Hf3Si (P4_2/n), compare: mixture by PBEsol against the same mixture relaxed again → E(compound) − E(competing-phase mixture) in PBEsol 39 meV/atom
Sr4MoO6 (R-3c), compare: mixture by PBEsol against the same mixture relaxed again → E(compound) − E(competing-phase mixture) in PBEsol 58 meV/atom
Ti2Rh5Al (Pbam), compare: mixture by PBEsol against the same mixture relaxed again → E(compound) − E(competing-phase mixture) in PBEsol -39 meV/atom
Zr3N (R-3c), compare: mixture by PBEsol against the same mixture relaxed again → E(compound) − E(competing-phase mixture) in PBEsol 9 meV/atom
full-Heusler MgPd2Sb, compare: mixture by PBEsol against the same mixture relaxed again → E(compound) − E(competing-phase mixture) in PBEsol 0.0 meV/atom
Ta4MoC4 (I4/m), compare: mixture by PBEsol against the same mixture relaxed again → E(compound) − E(competing-phase mixture) in PBEsol -8 meV/atom